DFT results

W3Mo4 in I4/mmm
functional: HSEsol
volume per atom: 15.3 A^3/atom

Ga₇N₂P₂Sb₃ in R3m, #160
functional: vdW-DF2
remark: doubtful: it includes the strain energy of another functional's geometry
formation energy from the elements: 0.09 eV atom⁻¹

Zr3Ti3Sn2Pb in P-62m
functional: PBEsol
minimum optical phonon frequency ω_min at the Γ point (imaginary modes negative): 88.37 1/cm

Ca₂Si₃O₈ in C2/m, #12
functional: MACE-MPA-0 (machine-learned potential)
volume per atom: 10.7 A^3/atom

Co₃FeSe₄S₄ in C2/m, #12
functional: HSE06
remark: doubtful: it includes the strain energy of another functional's geometry
formation energy from the elements: -0.25 eV atom⁻¹

BaVS2H in P4/mmm
functional: HSE06
magnetic moment per atom: 0.00 μB per atom

AgAu₂In in Cmc2₁, #36
functional: HSE06
theoretical Eg: 0.00 eV

CaMgGe in P6̄2m, #189, +0.8% uniaxial deformation along [0001]
functional: r²SCAN+D3(BJ)
volume per atom: 22.8 A^3/atom